DFT results

- underdense amorphous InGaZnO4 of density 5.53 g/cm³, H atom (of a hydroxyl; nearest O at 0.972 and 2.63 Å; its O has Zn at 2.02 Å (which has 4 O), Zn at 2.06 Å (4 O), Zn at 2.10 Å (4 O)) at interstitial H (charge -1; as a hydroxyl; nearest metals Zn at 2.4 Å, Zn at 2.5 Å, Zn at 2.6 Å, In at 3.3 Å and Ga at 3.4 Å): LAK on r2SCAN geometries (remark: such values missed their lab check, which had only other elements; a learned potential made the glass; it may ionize in a larger cell; metals trap two of the electrons, and in HSE06 such forms are almost never as stable as charge +1; includes a lasting rearrangement of the glass) C_Q(²H) 0.283 MHz, EFG asymmetry parameter η 0.03
- C absorbed interstitially just under the (10-10) surface of Ru, 1.4 C atoms/nm², lowest-energy site 2.15–4.3 Å below the surface: rev-vdW-DF2 lowest of three vibrational eigenfrequencies with only the C atom free to move 565 cm⁻¹, C vibrational frequency (second highest of three modes, frozen lattice) 632 cm⁻¹, C local vibrational mode (LVM) frequency, highest of three, host frozen 635 cm⁻¹
- gaseous WCl5(AsH3), name: (arsine)pentachlorotungsten: ωB97M-V without VV10//ωB97X-D3(BJ) molecular dipole moment 4.64 D
- free pair of neutral bromine and antimony atoms, lowest state identified, atoms colliding head-on, vs. initial relative kinetic energy: scalar-relativistic CCSD(T) (remark: not checked against measurements) r_min at 1000 eV 0.678 angstrom, r_min at 3000 eV 0.4767 angstrom
- manganese solute at the Σ3[1-10](112) symmetrical tilt grain boundary in body-centered cubic molybdenum, Γ = 1/0.73 atoms/nm²: DFT (PBEsol) (remark: the same calculation in r2SCAN missed its lab check) segregation energy at the most stable site, relative to a substitutional site in bulk Mo (negative = favorable segregation) -0.14 eV
- heavily doped GaAs (F-43m) with 3.12% substitution of As by S ([S] = 6.9×10²⁰ cm⁻³), non-SOC calculation, ordered array of neutral impurities, host at its undoped r2SCAN lattice constants: LAK on r2SCAN geometries (remark: not checked against measurements) root-mean-square matrix element for electron scattering by dopants, multiplied by the cell volume, at wavevector transfer 0.96 Å⁻¹ and 0.42 eV from the band edge 110 eV Å³
- dinickel silicide (Ni2Si) [Pnma], O interstitial migration, at the highest-energy transition state for diffusion along [010], O coordinated by 1 Si and 2 Ni: r2SCAN meta-GGA nearest O–Si separation 1.65 angstrom, nearest O–Ni separation 1.92 angstrom, O offset from the nearest ideal Si position 1.21 angstrom, O hop length 1.85 angstrom
- wurtzite Al0.67Sc0.33N(0001) film sandwiched between two Pt(111) electrodes under short-circuit boundary conditions, 8 cation planes thick, ordered alloy with zigzag chains of the rarer cation, fcc Pt strained to fit the film, abrupt single-domain model, with 1/3 N removed and 1/3 O added for each outermost cation at its top interface, at the top electrode: LDA on r2SCAN+rVV10 geometries (remark: the same calculation in r2SCAN+rVV10 missed its lab check; includes any change in the interface's bonding) change in electron Schottky barrier height on polarization reversal (P away from minus toward the electrode) 0.53 eV
- asymmetric 43.1° grain boundary (3 -15 5)/(13 -9 3) (Σ37) in fluorite NiSi2: r2SCAN meta-GGA V_exc per unit area 0.30 angstrom, closest Si-Si approach 2.33 angstrom, nearest-neighbour Si–Ni spacing (minimum) 2.21 angstrom, closest Ni-Ni approach 2.43 angstrom
- clean Pt(111), reaction hexyne → C6H9* + H* (by C-H scission; hexyne = 3-hexyne), cell footprint 1.07 nm²: r2SCAN+rVV10 (remark: its electronic state is in doubt) Bader atomic charge of the C atom taking part in the reaction, at the transition state -0.10 e, Bader atomic charge of the H atom taking part in the reaction, at the transition state 0.10 e
- reaction Pt(CH3)(cod)* → Pt(cod)* + CH3* on Si-terminated PtSi(011) (axes b < a < c), cod: 1,5-cyclooctadiene: RPBE//rev-vdW-DF2 activation barrier relative to the adsorbed reactant 0.41 eV
- α-Al2O3 [R-3c], Y on Al's site, charge +1, spin 1/2, about C1 symmetry, nucleus: Al with 5 O at 1.79 to 2.00 Å, 2.34 Å from the atom with the most spin: HSE06 hybrid DFT (remark: the isotropic part lacks core polarization) ²⁷Al principal hyperfine constant Aii (smallest in magnitude) -15.7 MHz, principal ²⁷Al hyperfine coupling of second-largest magnitude -16.4 MHz, largest-magnitude principal value of the ²⁷Al hyperfine tensor -17.1 MHz